First-principles data

NaCaI3 (R3c) / r2SCAN+rVV10 / D_calc 3.86 g/cm^3 / E_compound − E_competing phases 28 meV/atom / cohesive energy 3.21 eV atom⁻¹
Y3Be2Si4 (P-62m) / DFT-r2SCAN / D_calc 4.12 g/cm^3 / E_compound − E_competing phases 14 meV/atom / cohesive energy 5.03 eV atom⁻¹ / density of states at the Fermi level 0.24 per eV per atom
YRuAsO (P4/nmm) / DFT-PBEsol / D_calc 7.35 g/cm^3 / density of states at the Fermi level 0.24 per eV per atom
RbLi2Re3O12 (R-3) / DFT-r2SCAN / D_calc 4.61 g/cm^3 / E_compound − E_competing phases 28 meV/atom / cohesive energy 5.35 eV atom⁻¹
Cd(IO3)2 (Pca21) / DFT-r2SCAN / D_calc 5.63 g/cm^3 / E_compound − E_competing phases -85 meV/atom / cohesive energy 2.88 eV atom⁻¹ [measured: Cd(IO3)2 (phase not stated): density 6.48 g/cm³ (298 K)]
CaCo2Si2 (I4/mmm) / DFT-r2SCAN / D_calc 4.81 g/cm^3 / E_compound − E_competing phases -48 meV/atom / cohesive energy 4.72 eV atom⁻¹ / density of states at the Fermi level 0.32 per eV per atom
Li21Nb3Ga2Te4 (P4/nmm), NM calculation / DFT-r2SCAN / D_calc 2.81 g/cm^3 / cohesive energy 2.74 eV atom⁻¹ / density of states at the Fermi level 0.324 per eV per atom
ordered K0.2Na0.8Cl (I4/m) / DFT-r2SCAN / D_calc 2.13 g/cm^3 / E_compound − E_competing phases 23 meV/atom / cohesive energy 3.27 eV atom⁻¹